Computed values

[r²SCAN] Ir2MnGa (P4/mmm, #123): net magnetization = 0.00 μB per atom
[r²SCAN] CoNiPd2 (Fm-3m): net magnetization = 0.90 μB per atom
[r²SCAN] CuCr4VS8 (P3m1, #156): net magnetization = 0.00 μB per atom
[r2SCAN+rVV10] SnGe2Sb (I41/a): net magnetization = 0.00 μB per atom
[r²SCAN] Zr2IrSn (Pmn2_1, #31): net magnetization = 0.00 μB per atom
[r²SCAN] Cs3TlI4 (R-3m, #166): net magnetization = 0.00 μB per atom
[r²SCAN] BN2 (Pa-3, #205): net magnetization = 0.00 μB per atom
[r²SCAN] Cu3PSe2S2 (Pmn2_1, #31): net magnetization = 0.00 μB per atom